Calculations on Rb$_2$SnBr$_2$Cl$_4$ (I4/mmm, No. 139) with r2SCAN+rVV10 yield an electrons per atom (filled shells, Rb 4p) of 6.0, a band centre from the valence band top (filled shells, Rb 4p) of -8.91 eV, an electrons per atom (filled shells, Sn 5s) of 1.1, a band centre from the valence band top (filled shells, Sn 5s) of -7.69 eV, an electrons per atom (filled shells, Sn 5p) of 1.8 and an electrons per atom (filled shells, Br 4p) of 5.4.
Calculations on KAgCO$_3$ (silver potassium carbonate) (Pcca, No. 54) with DFT-r2SCAN yield an electrons per atom (filled shells, K 3p) of 6.0, a band centre from the valence band top (filled shells, K 3p) of -12.18 eV, an electrons per atom (filled shells, Ag 4d) of 9.8, a band centre from the valence band top (filled shells, Ag 4d) of -3.08 eV, an electrons per atom (filled shells, C 2p) of 1.4 and a band centre from the valence band top (filled shells, C 2p) of -6.52 eV.